{"compound": "orthorhombic Hf2N2S", "space_group": "Immm", "system": "evaluated at temperature T = 600 K", "method": "r2SCAN", "median group velocity of heat-carrying phonons along the direction of highest thermal conductivity [km s⁻¹]": 2.4, "median lifetime of the phonons responsible for heat conduction along the easiest heat-flow direction [ps]": 7.5}